MgTiCuIn (P4mm), (110) facet, thickness t = 6.4 Å / BEEF-vdW / vacuum work function: 4.08 eV
In5NAs4 (I-4), Cd substitutional on In (next to 4 As), site fraction 1/20 / DFT (r2SCAN) / substitution energy: 1.12 eV
Ta3B4 (Immm), Ru substitutional on Ta (7-fold site), site fraction 1/15 / vdW-DF-cx (remark: doubtful: it includes the strain energy of another functional's geometry) / substitution energy: 1.69 eV
ordered Mo0.875W0.125N (C2/m) / BEEF-vdW / mean density of states in a window of roughly ±0.4 eV centred on EF: 0.404 states/eV per atom
Ba5P4 (Cmce), Si substitutional on P (next to 1 P), site fraction 1/16 / hybrid DFT (HSE06) (remark: doubtful) / calculated largest spacing between adjacent energy levels near the Fermi level: 0.706 eV
MgNbGa2 (P4/mmm), neutral Nb vacancy, supercell of 32 atoms / optPBE-vdW / mean density of states in a window of roughly ±0.4 eV centred on EF: 0.406 states/eV per atom
Ga6P4AsSb (Pm), neutral Sb-on-Ga antisite defect (site 4 of 6), vs. pure elements, 24 atoms/cell / DFT (PBEsol) / energy of formation: 2.25 eV
ordered Hf0.5Zr0.5Nb2MoB4 (P2/m) / DFT (PBEsol) / atomic volume: 12.1 A^3/atom
AlSnS2 (R-3m), neutral C at an interstitial site, vs. pure elements, 28 atoms/cell / hybrid DFT (HSE06) (remark: doubtful: it includes the strain energy of another functional's geometry) / energy of formation: 2.64 eV
Ba2Pt6GeAs (R-3m), Pb substituting for As, 1 in 4 / hybrid DFT (HSE06) / substitution energy: 2.19 eV
BaFe2Se4 (I4/m), (100) facet, thickness t = 11.5 Å / DFT (PBEsol) (remark: doubtful: the cells may be in different spin or electronic states, so their differences needn't come from the stated change) / vacuum work function: 4.44 eV
PbGeN6Br2 (Pm) / DFT (PBEsol) / electron effective mass m*: 0.55 m_e
CoRuP2 (P21/m) / DFT (r2SCAN) / mean density of states in a window of roughly ±0.2 eV centred on EF: 0.293 states/eV per atom
CsZnBr3 (C2/m), (001) surface, 11.6 Å film / DFT (LDA) / E_surf: 0.14 J/m^2
LaCu10In (Pmmm), neutral Cu vacancy (site 4 of 5), supercell of 24 atoms / r2SCAN+SOC / mean density of states in a window of roughly ±0.4 eV centred on EF: 0.397 states/eV per atom
Ag2SiTe3 (Cmc21), (010) surface, 3.8 Å film / WC / EA: 3.88 eV